First-principles data

Crystal  Symmetry  Method  Density of electronic states g(E) within roughly 0.4 eV on either side of the Fermi level [states/eV per atom]  Spin polarization near the Fermi level [%]  Maximum spin magnetic moment on a single atom [μB]
Hf3MnPd12  P4/mmm  DFT (PBEsol)  0.373  14.80  4.016